Within PBEsol, a neutral Ti monovacancy (VTi) (12-fold site) in Co1 S2 Ti6 (No. 157) (periodic cell with 27 atoms) is found to have a density of states N(E) averaged over approximately EF ± 0.4 eV of 0.834 states/eV per atom.
A Sb-on-Ge substitution (SbGe) in Ge3 Zr5 (No. 193) (1 out of 12) was studied in r2SCAN, where its substitution energy equals 0.35 eV.
Within r2SCAN, N1 O1 Sc2(001) (No. 15) (8.9 Å thick) is found to have a workfunction of 1.64 eV.
Within PBEsol, Cu5 In1(10-10) (No. 189) (11.9 Å thick) (remark: doubtful) is found to have a density of states N(E) averaged over approximately EF ± 0.2 eV of 0.426 states/eV per atom.
Within PBEsol, Al1 Cr4 V1(101) (No. 123) (5.5 Å thick) is found to have an average nearest-neighbor distance ⟨dNN⟩ of 2.286 Å, an extent of the slab's atomic coordinates along the surface normal of 4.078 Å and a minimum interatomic distance of 2.158 Å.
Al1 Ba1 Sn1 Zn2(100) (No. 107) (9.2 Å thick) was studied in PBEsol, where its γ_surf equals 0.83 J m-2.
Within SG4, a neutral Ge monovacancy (VGe) (site 1 of 6) in Ge1 Sn1 (No. 156) (periodic cell with 36 atoms) is found to have a density of states N(E) averaged over approximately EF ± 0.4 eV of 0.269 states/eV per atom.
Al1 Cs1 Se2(110) (No. 40) (13.8 Å thick) was studied in HSE06, where its γ_surf equals 0.41 J m-2.
Within PBEsol, a neutral Sr monovacancy (VSr) (site 1 of 2) in Ge1 O4 Sr2 (No. 11) (periodic cell with 28 atoms) is found to have a theoretical maximum gap around the Fermi energy of 3.397 eV and a theoretical E_LUMO − E_HOMO of 0.000 eV.
Within PBEsol, a neutral N monovacancy (v_N) (next to 5 Mo and 1 V) in Mo5 N4 Ti2 V1 (No. 25) (periodic cell with 24 atoms) is found to have a density of states N(E) averaged over approximately EF ± 0.4 eV of 0.603 states/eV per atom.
Within r2SCAN, a Ca-on-Ba substitution (CaBa) (site 3 of 3) in 6H-Ba₄Ta₂O₉ (No. 176) (1 out of 8) is found to have a unit-cell parameter a of 6.009 Å, a cell length c of 16.58 Å, a mean distance between the dopant and its 6 nearest neighbours of 2.426 Å and a per-atom volume change ΔV/V0 of -2.502 %.
chalcopyrite CdSnSb₂(110) (4.6 Å thick) was studied in HISS+SOC, where its CBM depth below vacuum equals 4.21 eV.
A neutral Zn monovacancy (VZn) in Ni6 Ti1 Zn1 (No. 123) (32-atom supercell, elemental reference states) was studied in r2SCAN+rVV10 (remark: doubtful: it includes the strain energy of another functional's geometry), where its ΔEf equals 2.54 eV.
Within HISS, Fe1 Ga1 Zr4(110) (No. 124) (4.6 Å thick) is found to have a theoretical E_gap of 0.00 eV.
Fe3 Ir1 Ru5 (No. 44) was studied in r2SCAN, where its density of states N(E) averaged over approximately EF ± 0.4 eV equals 0.975 states/eV per atom, its spin polarization near the Fermi level equals -20.37 % and its largest local spin magnetic moment μ_spin equals 2.868 μB.
Within rev-vdW-DF2, C1 Nb2 Si1 (No. 194) (remark: doubtful: it includes the strain energy of another functional's geometry) is found to have a formation enthalpy of -0.60 eV/atom.
Within vdW-DF3-opt2, C5 Ta4 W1(100) (No. 12) (18.0 Å thick) (remark: doubtful: it includes the strain energy of another functional's geometry) is found to have a γ_surf of 3.52 J m-2.
A Zr-on-Y substitution (ZrY) (20-fold site) in Ag2 Al7 Y3 (No. 166) (8.33% Zr doping) was studied in PBEsol, where its density of states N(E) averaged over approximately EF ± 0.4 eV equals 0.364 states/eV per atom.
Within r2SCAN, Ga2 Se3 (No. 109) is found to have a formation enthalpy of -0.69 eV/atom. As measured, Ga2 Se3 (cubic, F-43m) has a formation enthalpy of -408.8 kJ/mol (298 K).
A neutral Pd monovacancy (VPd) (site 3 of 3) in Fe4 Pd3 Pt1 (No. 51) (periodic cell with 32 atoms) was studied in PBEsol, where its mean outward displacement of first-shell atoms from the defect site equals -0.038 Å and its maximum change in position of a host atom equals 0.063 Å.
A (010) slab of Cd1 Mg1 S2 (ca. 13 Å thick, outermost magnesium exchanged for tin) was studied in PBEsol, where its average nearest-neighbor distance ⟨dNN⟩ equals 2.588 Å, its distance between the outermost atomic planes equals 11.06 Å and its substituent–host NN distance in the slab equals 2.715 Å.
L12 Ni₃Al(311) (4.2 Å thick) was studied in PBEsol, where its γ_surf equals 2.67 J m-2.
Al6 Mn1 Si2 (No. 189) was studied in HSE06 (remark: doubtful: it includes the strain energy of another functional's geometry), where its formation enthalpy equals 0.14 eV/atom.
Within PBEsol, the (11-20) surface of MgZnIn (P-6m2) (11.6 Å film) is found to have a theoretical E_gap of 0.00 eV.
Within PBEsol, Ga5 Ni1 Pd1 Sr1(010) (No. 44) (10.7 Å thick) is found to have a workfunction of 3.98 eV.
Within PBEsol+DMFT, Fe1 Pt1 Sc2(110) (No. 123) (6.7 Å thick) is found to have a long-time d-shell moment in the paramagnet (maximum over sites) of 1.765 μB, a max. instantaneous d moment of 2.243 μB and a quasi-particle mass in units of the bare band mass of 2.766.
A neutral Cr vacancy in Nb5Cr (Cmmm) (24-atom cell, Cr-rich) was studied in HSE06 (remark: doubtful: it includes the strain energy of another functional's geometry), where its ΔEf equals 1.23 eV.
C4 Ru1 Sr3(010) (No. 12) (9.4 Å thick) was studied in HSE06, where its theoretical E_gap equals 0.00 eV.
Ag1 Al2 Ti1 (No. 99) was studied in r2SCAN+D3(BJ)-ATM, where its density of states N(E) averaged over approximately EF ± 0.4 eV equals 0.480 states/eV per atom.
Within rev-vdW-DF2, Ru1 Ta5 W4 (No. 123) (remark: doubtful: it includes the strain energy of another functional's geometry) is found to have a formation enthalpy of -0.18 eV/atom.
Within r2SCAN, neutral H at an interstitial site (Hᵢ) in Co2 Pt1 Ti1 (No. 131) (32-atom supercell, elemental reference states) (remark: doubtful) is found to have a ΔEf of 0.18 eV.
The (010) surface of AuGaSe2 (Pna21) (8.5 Å film) was studied in LDA (remark: doubtful: it includes the strain energy of another functional's geometry), where its γ_surf equals 0.26 J m-2.